{"compound": "Mg substituting for one Ti atom 4.2 Å beneath the Si-terminated (021) surface of C49-TiSi2", "system": "axes a < c < b", "method": "r2SCAN+rVV10 on rescaled rev-vdW-DF2 geometries", "remark": "the same calculation in rev-vdW-DF2 missed its lab check on pure metals; the real surface would probably be partly covered by its own adatoms", "E_f(Mg_Ti) with respect to solid Mg and Ti [eV]": 3.09, "E_seg (vs. equivalent site 4.5 Å deep, negative when this site is preferred) [eV]": 0.07}
{"compound": "bilayer of GaSe-type Ga2SSe (S-Ga-Ga-Se from the bottom) on PtSe2 midway between AbC AccA and AbC BaaB stacking", "system": "atomic planes listed from the bottom, A/B/C for anions, layers strained to share one in-plane unit cell", "method": "rev-vdW-DF2", "remark": "not checked against measurements; sensitive to the choice of valence shells", "energy relative to AbC AccA stacking [meV per unit cell]": 16.07, "spacing of the atomic planes bounding the van der Waals gap [Å]": 3.173}